Calculated properties

We ran r2SCAN+rVV10 on CaHgC4 in P6/mmm and found that its Wulff-shape surface energy Σγ_hkl A_hkl/ΣA_hkl is 1.01 J/m2, its proportion of the equilibrium particle surface occupied by the dominant facet type is 49 %, its particle flatness (Wulff model) is 3.97, its elongation ratio of the Wulff shape is 1, its ECS sphericity is 0.71 and its formation energy E_f of 5 nm NPs is -0.040 eV per atom. When CrSb2O6 in C2/c is calculated with r2SCAN+U, the Wulff-shape surface energy Σγ_hkl A_hkl/ΣA_hkl is 0.92 J/m2, the proportion of the equilibrium particle surface occupied by the dominant facet type is 51 %, the particle flatness (Wulff model) is 2.11, the elongation ratio of the Wulff shape is 1.15 and the formation energy E_f of 5 nm NPs is -1.755 eV per atom. When CsAsS3 in C2/m is calculated with r2SCAN+rVV10, the Wulff-shape surface energy Σγ_hkl A_hkl/ΣA_hkl is 0.17 J/m2, the proportion of the equilibrium particle surface occupied by the dominant facet type is 38 %, the particle flatness (Wulff model) is 1.23, the elongation ratio of the Wulff shape is 1.06 and the formation energy E_f of 5 nm NPs is -0.617 eV per atom. When rocksalt scandium monoantimonide in Fm-3m is calculated with r2SCAN+rVV10, the Wulff-shape surface energy Σγ_hkl A_hkl/ΣA_hkl is 0.75 J/m2, the proportion of the equilibrium particle surface occupied by the dominant facet type is 100 %, the particle flatness (Wulff model) is 1, the elongation ratio of the Wulff shape is 1, the ECS sphericity is 0.81 and the formation energy E_f of 5 nm NPs is -0.955 eV per atom. We ran DFT (PBEsol) on epsilon-titanium(II) oxide and found that its Wulff-shape surface energy Σγ_hkl A_hkl/ΣA_hkl is 1.80 J/m2, its proportion of the equilibrium particle surface occupied by the dominant facet type is 56 %, its particle flatness (Wulff model) is 1.12, its elongation ratio of the Wulff shape is 1, its ECS sphericity is 0.93 and its formation energy E_f of 5 nm NPs is -2.562 eV per atom. We ran r2SCAN meta-GGA on NaTa10Nb4W7Bi2 in P4/mmm and found that its Wulff-shape surface energy Σγ_hkl A_hkl/ΣA_hkl is 0.75 J/m2, its proportion of the equilibrium particle surface occupied by the dominant facet type is 78 %, its particle flatness (Wulff model) is 6.48, its elongation ratio of the Wulff shape is 1, its ECS sphericity is 0.54 and its formation energy E_f of 5 nm NPs is 0.123 eV per atom. We ran r2SCAN+D4 on Lu3C in P-3m1 and found that its Wulff-shape surface energy Σγ_hkl A_hkl/ΣA_hkl is 1.26 J/m2, its proportion of the equilibrium particle surface occupied by the dominant facet type is 32 %, its particle flatness (Wulff model) is 1.19, its elongation ratio of the Wulff shape is 1 and its formation energy E_f of 5 nm NPs is -0.105 eV per atom. We ran r2SCAN meta-GGA on BaCa6Bi2SiO6 in Cmcm and found that its Wulff-shape surface energy Σγ_hkl A_hkl/ΣA_hkl is 0.59 J/m2, its proportion of the equilibrium particle surface occupied by the dominant facet type is 54 %, its particle flatness (Wulff model) is 2.67, its elongation ratio of the Wulff shape is 1.08, its ECS sphericity is 0.78 and its formation energy E_f of 5 nm NPs is -2.485 eV per atom. We ran r2SCAN+rVV10 on TeO2 in P21/c and found that its Wulff-shape surface energy Σγ_hkl A_hkl/ΣA_hkl is 0.43 J/m2, its proportion of the equilibrium particle surface occupied by the dominant facet type is 36 %, its particle flatness (Wulff model) is 1.06, its elongation ratio of the Wulff shape is 1.25, its ECS sphericity is 0.90 and its formation energy E_f of 5 nm NPs is -1.039 eV per atom. When ThOF2 (thorium oxide difluoride) in P-3c1 (face: (0 0 1)) is calculated with r2SCAN+rVV10, the Wulff-shape surface energy Σγ_hkl A_hkl/ΣA_hkl is 1.13 J/m2, the proportion of the equilibrium particle surface occupied by the dominant facet type is 37 %, the particle flatness (Wulff model) is 1.28, the elongation ratio of the Wulff shape is 1, the ECS sphericity is 0.93 and the formation energy E_f of 5 nm NPs is -4.288 eV per atom. We ran r2SCAN meta-GGA on SnB4O7 (tin(II) tetraborate) in P2/c and found that its Wulff-shape surface energy Σγ_hkl A_hkl/ΣA_hkl is 0.22 J/m2, its proportion of the equilibrium particle surface occupied by the dominant facet type is 51 %, its particle flatness (Wulff model) is 3.28 and its formation energy E_f of 5 nm NPs is -2.309 eV per atom. When WMoO6 in P-1 is calculated with r2SCAN meta-GGA, the Wulff-shape surface energy Σγ_hkl A_hkl/ΣA_hkl is 0.44 J/m2, the proportion of the equilibrium particle surface occupied by the dominant facet type is 41 %, the particle flatness (Wulff model) is 1.13, the elongation ratio of the Wulff shape is 1.72, the ECS sphericity is 0.80 and the formation energy E_f of 5 nm NPs is -2.128 eV per atom. When ThRu3 in Cmcm is calculated with r2SCAN meta-GGA, the Wulff-shape surface energy Σγ_hkl A_hkl/ΣA_hkl is 1.47 J/m2, the proportion of the equilibrium particle surface occupied by the dominant facet type is 41 %, the particle flatness (Wulff model) is 1.83, the elongation ratio of the Wulff shape is 1.04, the ECS sphericity is 0.86 and the formation energy E_f of 5 nm NPs is 0.101 eV per atom. When Rb3P7 (trirubidium heptaphosphide) in P-3 is calculated with r2SCAN+rVV10, the Wulff-shape surface energy Σγ_hkl A_hkl/ΣA_hkl is 0.23 J/m2, the proportion of the equilibrium particle surface occupied by the dominant facet type is 34 %, the particle flatness (Wulff model) is 1.08, the elongation ratio of the Wulff shape is 1, the ECS sphericity is 0.95 and the formation energy E_f of 5 nm NPs is -0.423 eV per atom. When CsHf8Sb4Te8 in P-6m2 is calculated with r2SCAN+rVV10, the Wulff-shape surface energy Σγ_hkl A_hkl/ΣA_hkl is 0.30 J/m2, the proportion of the equilibrium particle surface occupied by the dominant facet type is 65 %, the particle flatness (Wulff model) is 3.83, the elongation ratio of the Wulff shape is 1, the ECS sphericity is 0.68 and the formation energy E_f of 5 nm NPs is -0.735 eV per atom. We ran r2SCAN meta-GGA on TlTi5O4Te2 in P4/mmm and found that its Wulff-shape surface energy Σγ_hkl A_hkl/ΣA_hkl is 0.38 J/m2, its proportion of the equilibrium particle surface occupied by the dominant facet type is 67 %, its particle flatness (Wulff model) is 4.42, its elongation ratio of the Wulff shape is 1 and its formation energy E_f of 5 nm NPs is -1.987 eV per atom.